Calculated properties

[r²SCAN+U] La4O9Zn3 [Pnma, orthorhombic]: bulk modulus B = 107 GPa
[r²SCAN+rVV10] Cs2Se4Te [C2/m, monoclinic]: bulk modulus B = 19 GPa